DFT results

TaBa5Sb3O15 in No. 156 / hybrid DFT (HSE06) / calculated bandgap 2.55 eV
W2SeTe3 in No. 6 / rev-vdW-DF2 / density of states within about 0.2 eV of the Fermi energy 0.232 states/eV per atom
AuAgMg2O4 in No. 65 / hybrid DFT (HSE06) / calculated bandgap 0.00 eV
BeCN2 in No. 122, -0.75% biaxial strain parallel to (001) / DFT (r2SCAN) / average volume per atom 9.3 Å3/atom